HSEsol run on MgZn3Te4 (space group I-42m) finished: enthalpy of formation = -0.68 eV atom⁻¹
r²SCAN run on GeF2 (space group P212121), no spin finished: enthalpy of formation = -2.18 eV atom⁻¹; vs experiment: GeF2 (P212121): formation enthalpy -157.35 kcal/mol (298 K)
r2SCANh run on Mg16W7MoO40 (space group Fmm2, orthorhombic) finished: enthalpy of formation = -2.63 eV atom⁻¹
r²SCAN run on Ca2TmCu6Ge6 (space group Fmmm, orthorhombic) finished: enthalpy of formation = -0.45 eV atom⁻¹
r²SCAN run on La3Pt2Zn3 (space group Cmcm) finished: enthalpy of formation = -0.80 eV atom⁻¹
r²SCAN run on HfZrMo4 (space group F-43m) finished: enthalpy of formation = -0.15 eV atom⁻¹
r²SCAN run on Ti5Co6Cu (space group P-3m1, trigonal) finished: enthalpy of formation = -0.32 eV atom⁻¹
r²SCAN run on Mg2Hg (space group Pnma, orthorhombic) finished: enthalpy of formation = -0.23 eV atom⁻¹; vs experiment: Mg2Hg (phase not stated): formation enthalpy -79.9 kJ/mol (298 K, Knudsen effusion mass spectrometry)